First-principles data

NaAuO2 (Cmcm), Co substituting for Au, 1 in 8 | r²SCAN | net spin magnetization integrated over the cell: 2 μ_B | largest on-site spin moment: 1.618 μ_B